formula, symmetry, case, theory, remark, result
"thermal ALD of CoSi on Co/Si-terminated CoSi(100) from Co(tmeda)Cl2, then SiH4, then H2", -, "doses: 10 Pa for 2 s then 100 Pa for 10 s then 100 Pa for 10 s, with 5 s purges, tmeda: tetramethylethylenediamine", a mean-field microkinetic model on RPBE//rev-vdW-DF2 (worse than guessing on published processes), "this model missed its lab check; growth from the precursor alone may be false; the precursor already loosens a ligand as it lands; the model has no sink for the precursor's carbon, so any that stays limits growth; some by-products' volatility is assumed; a dose's limit may be the assumed depth at some temperatures", onset temperature of the ALD window in a scan from 50 to 400 °C 50 °C
O3 W1, P21/c, "sulfur atom occupying an oxygen lattice site, 4e site, 2-fold W coordination, ⟨d⟩ = 1.97 Å", r²SCAN with HSE06 band edges, a lower state may be missing; a further charge may be stable, upper limit of the stable charge-state range 6 e; lowest stable charge state q 0.00 e
wurtzite Ga0.75Sc0.25N alloyed with Y at 12.5% of the cation sites, -, "zero pressure, single Ga30Sc12Y6N48 SQS realization, uniform (no nucleation or domain walls) switching through the layered hexagonal structure", LDA, -, "ferroelectric polarization P_s along c, half of the total reversal 2P_s 108.1 μC cm⁻²"
bare TiN(100), -, "TiCl4 adsorbed on a full inhibitor layer of bis(dimethylamino)dimethylsilane (bound by SiMe2(NMe2)2 → SiC4H12N* + C2H6N*; 1.1 per nm²), 1.78 nm² cell", transition-state theory on r²SCAN+rVV10, not checked against measurements; with estimated vibrations, Arrhenius E_a for molecular desorption at 250 °C 2.99 eV; log10(A_des / s⁻¹) for molecular desorption at 250 °C 18.2; log10 of the molecular desorption rate constant in s⁻¹ at 150 °C -17.5; log10 of the molecular desorption rate constant in s⁻¹ at 250 °C -10.7; log10 of the molecular desorption rate constant in s⁻¹ at 350 °C -6.1
"chlorine incorporated in place of oxygen in an amorphous oxide of In, Ga and Zn in the atomic ratio 2:1:1", -, "O site with bonds to Ga (1.83, 1.84 Å) and Zn (2.03 Å) before defect formation, ε_F at the CBM, μ = ½E(Cl2) and ½E(O2)", r2SCAN, a learned potential made the glass; not checked against measurements; one site in one model, "defect formation energy, q = +1 1.86 eV; defect formation energy, q = -1 3.78 eV"
hydroxylated m-HfO2(-111) slab with 2.3 singly coordinated and 2.3 bridge-bonded OH groups per nm² of surface, -, "surface Hf atom (bonded to 6 O, and to Cl of the adsorbate; 1.5 Å below the adsorbate-free surface's top heavy atom; one of 2 alike) beside intact adsorbed Si2Cl6, areal coverage of 0.76 per square nanometer", r²SCAN+rVV10, "partly dissociated, with a bond stretched by over 18%; at best metastable, as a reacted form is lower", length of the shortest hafnium–oxygen bond 2.01 Å; largest bonded Hf–O distance 2.22 Å; Hf–Cl bond length to the adsorbate 2.71 Å
the gas-phase dissociative ionization e⁻ + NSi2H6 → SiH3NSiH2 + H⁺ + 2 e⁻, -, parent molecule: disilylaminyl radical, PBE0-D3(BJ)//ωB97X-D3(BJ), not checked against measurements, 0 K thermochemical threshold energy 15.42 eV
"SiOCH model surface of methylated a-SiO2 (2.8 Si-CH3/nm², 1.4 OH/nm²)", -, "chlorotrimethylsilane adsorbed, in-plane cell area 1.45 nm²", r²SCAN+rVV10, not checked against measurements; one patch of a glass that a learned potential made; the slab may have a lower form, molecular adsorption energy (negative if bound) -0.61 eV
nitrogen substituting for oxygen in amorphous indium gallium oxide with In:Ga = 1:2, -, host O site with Ga/In/In/Ga neighbours originally at 1.85/2.12/2.19/2.21 Å, HSE06 (relaxed in HSE06), "a learned potential made the glass; not checked against measurements, and a related check on crystals missed; the RPA puts such levels lower in energy; one site in one model", (+/-) CTL below the CBM 1.45 eV
rutile TiO2/SiO2 (001) superlattice, -, "single-domain P-421m phase at 0 K, repeating sequence of 2 and 2 cation layers, strain clamped at the stress-free state, undistorted rutile axes with a ≤ b", r²SCAN+rVV10 with PBEsol's Born charges and ε∞, this method missed its lab check; functionals disagree on whether it's polar; undoped rutile TiO2 comes out much too soft, out-of-plane dielectric constant between fields of ±1 MV/cm 26.0; change in cross-plane polarization from 0 to 1 MV/cm 2.22 μC cm⁻²; out-of-plane ESD at 1 MV/cm 1.11 J/cm³
reaction Ru(C2H5)Cp(CO)2* + O* → Ru(cyclo[CCHCHCHCH])(C2H5)(CO)2* + OH* on Ru(10-11), -, -, optB88-vdW//rev-vdW-DF2, the same calculation in rev-vdW-DF2 missed its lab check; a lower minimum lies just before the saddle, activation energy relative to the separately adsorbed reactants 0.83 eV
3R-InSe, -, interstitial arsenic, r²SCAN+rVV10 with HSE06 band edges, a lower state may be missing, zero-phonon line for hole capture in charge state -1 0.81 eV; E_rel (h⁺ capture at q = -1) 0.29 eV; average phonon energy for hole capture in charge state -1 13 meV; lower-bound Huang-Rhys factor for capture of a hole by the defect with charge -1 21.8; classical hole capture barrier (q = -1) 0.23 eV; free-to-bound emission linewidth at 300 K (hole capture in charge state -1) 0.29 eV